First-principles data

a-InGaZnO4 (low density, 4.75 g/cc), O atom (bonded to 3 In; to 4 In without the defect; 3.60 Å from the defect) at an O vacancy (charge 0; the missing O was bonded to 1 In, 1 Ga and 1 Zn; nearest metals In at 1.5 Å, Zn at 1.7 Å, Ga at 2.7 Å, Zn at 2.9 Å and Zn at 3.5 Å) by HSE06 on r²SCAN geometries (remark: such values missed their lab check; a learned potential made the glass; includes a lasting rearrangement of the glass) → ¹⁷O quadrupole coupling constant (C_Q) 2.25 MHz